Simulation summary

Compound; Space group; Theory; Remark; Highest optical phonon frequency at Γ [1/cm]
AuInCl4; C2/m; PET-OMAD-S+D3(BJ) (machine-learned potential); without LO-TO splitting; 276